First-principles data

GeGa2Te4 [R-3m]
functional: DFT-LDA
lowest zone-centre optic mode frequency (negative when imaginary): 12.12 1/cm